Calculated properties

Compound; Space group; Case; Theory; Remark; Result
ZrHf3O8; Cmmm; +5.4% shear strain between [001] and [100]; DFT (LDA); -; direction-averaged hole mass mh (harmonic mean) 2.286 m0
tetragonal CaPbTe₂; P4/mmm; (001)-plane biaxial strain: +1.6%; DFT-PBE; -; "direction-averaged hole mass mh (harmonic mean) 0.183 m0; strain energy 5.110 meV/atom; mean in-plane normal stress in the tension-positive convention 1.451 GPa"
trigonal ordered ZnS₀.₇₅Se₀.₂₅; P3m1; (0001)-plane biaxial strain: +1%; DFT-PBE; -; "direction-averaged hole mass mh (harmonic mean) 0.392 m0; strain energy 1.538 meV/atom; mean in-plane normal stress in the tension-positive convention 1.331 GPa"
tetragonal Rb₂Cu₂SeTe; P4mm; -; DFT-PBEsol; doubtful; direction-averaged hole mass mh (harmonic mean) 0.572 m0
monoclinic SnGeSSe; Pm; (001)-plane biaxial strain: -1.5%; rVV10; -; "direction-averaged hole mass mh (harmonic mean) 0.273 m0; strain energy 3.157 meV/atom; mean in-plane normal stress in the tension-positive convention -1.333 GPa"
LiPSe2; Cm; -; DFT-PBEsol; doubtful: the gap is so narrow that the bands may be inverted; direction-averaged hole mass mh (harmonic mean) 0.044 m0
hexagonal GaBN₂; P-62m; -; vdW-DF; -; direction-averaged hole mass mh (harmonic mean) 1.204 m0
cubic NbFeP; F-43m; -; DFT-r2SCAN; -; "direction-averaged hole mass mh (harmonic mean) 0.869 m0; VRH shear modulus G 116.1 GPa; Hill Young's modulus EH 297.0 GPa; second-order elastic constant C11 383.7 GPa; second-order elastic constant C12 144.3 GPa"
cubic Li₃Bi; Fm-3m; uniaxial [111] strain of -2.25%; LDA (VWN); -; direction-averaged hole mass mh (harmonic mean) 0.188 m0
orthorhombic InAl₂N₃; Cmc2₁; +1.5% [001] uniaxial strain, lateral dimensions fixed; DFT-PBEsol; doubtful; direction-averaged hole mass mh (harmonic mean) 0.655 m0
ScBiFe2O6; R3; -; DFT-PBE; doubtful; direction-averaged hole mass mh (harmonic mean) 1.451 m0
anatase-type SnO₂; -; -; DFT-r2SCAN; doubtful; direction-averaged hole mass mh (harmonic mean) 3.399 m0
trigonal ordered Sc₀.₅Al₀.₅N; P3m1; pressure: 15 GPa; DFT-r2SCAN; -; direction-averaged hole mass mh (harmonic mean) 0.416 m0
monoclinic SnCl₄; P2/c; lattice fixed to that of ZrCl₄; r2SCAN+rVV10; doubtful; direction-averaged hole mass mh (harmonic mean) 2.345 m0
orthorhombic ordered Mg₀.₄Zn₀.₆O; Imm2; +2% [100] uniaxial strain, lateral dimensions fixed; PBE+D3(BJ); doubtful; direction-averaged hole mass mh (harmonic mean) 1.275 m0
tetragonal RbAgSe; I4/mmm; -; DFT-PBE; -; direction-averaged hole mass mh (harmonic mean) 1.097 m0